Crystal; Space group; Theory; Result
monoclinic Ca1 Ga6 Te10; #5; r2SCAN+rVV10; "ρ_calc 5.32 g/cc; decomposition energy (negative if stable) -2 meV/atom; cohesive energy per atom 3.24 eV atom⁻¹"
tetragonal Ta5 W3(2 1 4) surface; #123; r2SCAN+rVV10; γ_surf 3.64 J/m2